First-principles data

| Crystal | Symmetry | System | Theory | Result |
|---|---|---|---|---|
| KTaO3 | Pm-3m | -3% uniaxial strain along [001] | PET-OMAD-S (machine-learned potential) | energy relative to the unstrained cell 16.32 meV/atom; uniaxial stress, positive in tension -14.45 GPa |
| GaAlP2 | P-4m2 | +1.2% biaxial strain in the (110) plane | GFN1-xTB (tight binding) | energy relative to the unstrained cell 1.953 meV/atom; mean in-plane stress, positive in tension 1.192 GPa |